Calculated properties

HfO2(-111) (monoclinic), bare slab with 0.8 HBr per nm² added, recoil ejection of Br from the surface, 5.594 eV Br recoil perpendicular to and away from the surface, outermost site, 3 Br–Hf surface bonds, cell area 1.31 nm², 0 K, one run by r²SCAN molecular dynamics => greatest force pulling the Br back 1.54 eV/Å, rise of the Br at the greatest force 0.69 Å, angle of its flight from the normal (as the Br comes clear) 2 degrees, kinetic energy of its lateral motion (as the Br comes clear) 0.00 eV, kinetic energy of the slab (as the Br comes clear) 0.11 eV, largest displacement in the slab (as the Br comes clear) 0.47 Å